Calculated properties

| Crystal | Symmetry | System | Theory | Remark | Result |
|---|---|---|---|---|---|
| TmMgGa | P-62m | p-type transport | HSE06 | - | Seebeck coefficient at 300 K (doping 1e+18 per cm³) -16 μV/K; Seebeck coefficient at 300 K (doping 1e+19 per cm³) -16 μV/K; Seebeck coefficient at 300 K (doping 1e+20 per cm³) -14 μV/K; Seebeck coefficient at 300 K (doping 1e+21 per cm³) 17 μV/K |
| BiSeCl | Pnma | at T = 300 K | r2SCAN+rVV10 | - | frequency below which heat is carried in 100 nm grains (50%) 36 cm-1; frequency below which heat is carried in 100 nm grains (90%) 125 cm-1 |
| Gd2IrO6 | P212121 | at 600 K | r2SCAN | - | frequency below which heat is carried in 100 nm grains (50%) 47 cm-1; frequency below which heat is carried in 100 nm grains (90%) 119 cm-1 |
| Sr2Sc2O5 | C2/m | holes | HSE06 + spin-orbit coupling | - | Seebeck coefficient at 300 K (doping 1e+18 per cm³) 643 μV/K; Seebeck coefficient at 300 K (doping 1e+19 per cm³) 446 μV/K; Seebeck coefficient at 300 K (doping 1e+20 per cm³) 256 μV/K; Seebeck coefficient at 300 K (doping 1e+21 per cm³) 104 μV/K |
| 9R-BaSiO₃ | - | at T = 300 K | r2SCAN | - | frequency below which heat is carried in 100 nm grains (50%) 79 cm-1; frequency below which heat is carried in 100 nm grains (90%) 288 cm-1 |
| Sc2Se3 | C2/m | at 600 K | r2SCAN | - | frequency below which heat is carried (50%) 53 cm-1; frequency below which heat is carried (90%) 132 cm-1 |
| AgPd(BF₄)F₂ | P1 | - | r2SCAN | - | electronic permittivity 2.93; ionic permittivity 2.56; refractive index 1.71; birefringence 0.246; reflectance below the gap 0.069; electronic polarisability 11.7 Å³ per formula unit |
| antifluorite Li₂O | - | 1s core orbital of lithium, reference: lithium, in space group 229 | r2SCAN | - | binding energy from the valence band top 52.60 eV; binding energy shift -2.10 eV; initial state part of the shift -4.45 eV; screening part of the shift 2.36 eV |
| LaBiO₃ | Pnma | at T = 300 K | r2SCAN | - | cubic forces at classical thermal displacements percent of harmonic 18; four phonon percent of heat carrying phonons scattering 8; tunnelling percent of conductivity 12 |
| Sr₂MnZrO₆ | Fm-3m | - | r2SCAN+U | has imaginary modes; without LO-TO splitting | highest zone-center phonon frequency 829 cm⁻¹ |
| MnSc₂Se₂S₂ | Cm | at T = 300 K | r2SCAN | - | lattice thermal conductivity 2.6 W/(m K); isotopically pure lattice thermal conductivity 2.6 W/(m K); lattice thermal conductivity in 100 nm grains 2.0 W/(m K); lattice thermal diffusivity 1.5 mm²/s; isochoric heat capacity 1.78 MJ/(m³ K); heat capacity weighted anharmonic linewidth percent of frequency 2.4 |
| ilmenite-type ZnSiO₃ | - | at T = 300 K | r2SCAN | - | lattice thermal conductivity 13 W/(m K); isotopically pure lattice thermal conductivity 13 W/(m K); lattice thermal conductivity in 100 nm grains 8.1 W/(m K); lattice thermal diffusivity 4.1 mm²/s; isochoric heat capacity 3.07 MJ/(m³ K); heat capacity weighted anharmonic linewidth percent of frequency 1.4 |
| Hf₃Pd₄Bi₂Sb₂ | I-42m | at T = 600 K | r2SCAN | - | cubic forces at classical thermal displacements percent of harmonic 22; four phonon percent of heat carrying phonons scattering 6; tunnelling percent of conductivity 5 |
| Mg₂ZnBN₃ | P6₃/mmc | - | r2SCAN | - | rms displacement at 298 K (N, c) 0.077 Å; rms displacement at 298 K (N, perpendicular to c) 0.085 Å |
| Cu3Au-type TiPt₃ | - | - | PBEsol + spin-orbit coupling | - | resistivity at 300 K 20.0 μΩ cm |
| MAX-phase Nb₂GaC | - | at T = 600 K | r2SCAN | metallic, and in good metals electrons carry most of the heat; by r2SCAN, their part is 31 W/(m K) at 300 K; the lattice part leaves out scattering by electrons, so may be too high | lattice thermal conductivity (a) 8.6 W/(m K); lattice thermal conductivity (b) 8.6 W/(m K); lattice thermal conductivity (c) 6.1 W/(m K) |
| NaCl-type TmN | - | at T = 300 K | r2SCAN | - | lattice thermal conductivity 28 W/(m K); isotopically pure lattice thermal conductivity 28 W/(m K); lattice thermal conductivity in 100 nm grains 17 W/(m K); lattice thermal diffusivity 11 mm²/s; isochoric heat capacity 2.52 MJ/(m³ K); heat capacity weighted anharmonic linewidth percent of frequency 1.4 |
| Ba2Mn(BO3)2 | C2/m | - | r2SCAN+U and HSE06 | - | electronic permittivity 3.30; ionic permittivity 9.18; refractive index 1.82; birefringence 0.108; reflectance below the gap 0.084; electronic polarisability 14.8 Å³ per formula unit |
| Li₂B₄O₇ | I4₁cd | - | r2SCAN | - | highest phonon frequency 1506 cm-1; mean phonon frequency 647 cm-1; Debye temperature of the mean phonon frequency 1240 K; widest phonon gap 94 cm-1; zero point energy 120.2 meV/atom; isochoric specific heat at 298 K 1.01 J/(g K) |
| SbOF₃ | P-1 | n-type carriers | HSE06 + spin-orbit coupling | - | highest power factor over relaxation time (300 K) 3.5 ×10¹⁰ W/(m K² s); highest power factor over relaxation time (600 K) 9.7 ×10¹⁰ W/(m K² s); highest power factor over relaxation time (900 K) 17 ×10¹⁰ W/(m K² s) |
| orthorhombic BaF₂ | - | - | r2SCAN | - | rms displacement along one axis at 298 K (Ba) 0.098 Å; rms displacement along one axis at 298 K (F) 0.126 Å |
| SrNb2O6 | C2/m | O 1s core level, reference: IrO2, in space group 136 | r2SCAN | - | binding energy from the valence band top 527.67 eV; binding energy shift -2.33 eV; initial state part of the shift -3.78 eV; screening part of the shift 1.45 eV |
| Fe₃Ge₂ | R-3m | - | r2SCAN | - | mean on site force constant (Fe) 164 N/m; mean on site force constant (Ge) 143 N/m |
| layered perovskite Sr₂Nb₂O₇ | Cmc2₁ | - | r2SCAN | signs depend on the cell's orientation | electrons' part of the Pockels coefficient (r33) -1.37 pm/V; electrons' part of the Pockels coefficient (r51) -0.84 pm/V; electrons' part of the Pockels coefficient (r13) -0.80 pm/V; electrons' part of the Pockels coefficient (r23) -0.09 pm/V; electrons' part of the Pockels coefficient (r42) -0.09 pm/V |